Simulation summary

- PdPt₂Au₉ [P4/mmm, tetragonal]: r2SCAN (remark: metallic, and in good metals electrons carry most of the heat) K/G 7.95, longitudinal wave speed cL 3.28 km s⁻¹, transverse wave speed cT 1.07 km s⁻¹, mean sound velocity vm 1.22 km s⁻¹, Debye temperature θD 142 K, minimum lattice thermal conductivity 0.46 W/m·K
- AgBi₂ScS₅ [Cmc2₁, orthorhombic]: r2SCAN hole eff. mass (c direction) 1.3 m₀, effective mass of holes in the a direction 1.5 m₀, hole mass along the b-axis 7.2 m₀
- MgVNi₁₄ [P4/mmm, tetragonal]: r2SCAN + SOC magnetic anisotropy energy density 0.27 MJ/m³, anisotropy energy E_ani 0.023 meV per magnetic atom, μ₀H_K 1.4 T, dimensionless magnetic hardness (κ) 1.22, theoretical (BH)_max 45 kJ/m³, spin magnetization 0.48 T
- Ti2PtN [Cmcm]: r2SCAN bare intraband plasma frequency ħω_p 3.67 eV, lowest principal unscreened plasma frequency 2.52 eV, lowest plasmon energy 12.94 eV, opaque-surface solar absorptance α_sol 42 %, luminous transmittance of a 10 nm thick film 18 %, hyperbolic bandwidth 0.00 eV
- orthorhombic CaTiO₃ [Pnma, orthorhombic]: r2SCAN average Bader charge of Ca 1.60 e, average Bader charge of Ti 2.34 e, average Bader charge of O -1.31 e
- Ba₃O₂(PO₄) [Cm, monoclinic]: r2SCAN CBM effective mass 11.00 m₀
- CaLa₂MgIr [P4/mmm, tetragonal]: r2SCAN reflectance at 450 nm 46 %, reflectance at 550 nm 57 %, reflectance at 633 nm 54 %, reflectance at 650 nm 54 %
- BaPdO₃ [C2/m, monoclinic]: r2SCAN conduction-band density-of-states effective mass 6.2 m₀, electron effective density of states (Nc) at 300 K 3.9e+20 cm^-3, energy separation between the two lowest conduction bands 0.01 eV, hole eff. mass 4.2 m₀, hole density-of-states effective mass 4.3 m₀, VB effective density of states at 300 K 2.3e+20 cm^-3
- Sc₃Ni₂Zn₃ [P6̄2m, hexagonal]: r2SCAN hyperbolic bandwidth 0.00 eV, average imaginary part of the interband relative permittivity (800–2500 nm) 52
- DyPd₂Ge [Pnma, orthorhombic]: r2SCAN abs(CQ) for Ge 24.9 MHz, frequency of the uppermost Ge NQR line 3.98 MHz
- RbReF6 [R-3m]: HSE06 calculated Eg^dir 1.83 eV
- Ca₅RhAu₄ [P4/mmm, tetragonal]: r2SCAN cell volume per atom 22.6 A^3/atom
- Bi₄FeS₇ [C2/m, monoclinic]: r2SCAN stiffness coefficient c46 -0.1 GPa
- K₂Sm₂NpSe₆ [C2/m, monoclinic]: r2SCAN+rVV10 electron effective mass along b 2.1 m₀, electron mass parallel to the a-axis 5.4 m₀
- CsAgCeBr₆ [P3̄1c, trigonal]: r2SCAN+rVV10 electric field gradient (EFG) Vzz at cesium nuclei -6.10 ×10²¹ V/m², Cs quadrupolar asymmetry parameter ηQ 0.00, abs(CQ) for Cs 0.506 MHz, frequency of the uppermost Cs NQR line 0.108 MHz, electric field gradient (EFG) Vzz at silver nuclei 0.54 ×10²¹ V/m², Ag quadrupolar asymmetry parameter ηQ 0.00
- K₂MoCl₄F₂ [P1̄, triclinic]: HSE06 calculated energy gap 1.96 eV